Simulation summary

rhombohedral zinc germanium dinitride (ZnGeN2) in R3m, rhombohedral, point defect Ag_Zn, 14.3% Ag | r2SCAN+rVV10 | total magnetic moment per cell 1.074 μ_B | maximum local spin moment 0.165 μ_B